Calculated properties

r²SCAN+rVV10 predicts that C<sub>6</sub>H<sub>5</sub>O<sub>7</sub>PSSn<sub>2</sub> (space group P-1) has a theoretical E<sub>g</sub>^dir (with SOC) of 3.54 eV. r²SCAN+rVV10 predicts that ScTeI (space group Pmmn) has a theoretical E<sub>g</sub>^dir (with SOC) of 0.76 eV. r²SCAN+rVV10 gives HAsTeO<sub>5</sub> (space group P2<sub>1</sub>/c) a theoretical E<sub>g</sub>^dir (with SOC) of 3.96 eV. r²SCAN+rVV10 predicts that Zn2TeSe (space group Cm) has a theoretical E<sub>g</sub>^dir (with SOC) of 1.42 eV. As measured, ZnSe0.5Te0.5 (alloy, F-43m) has a band gap of 2.3 eV.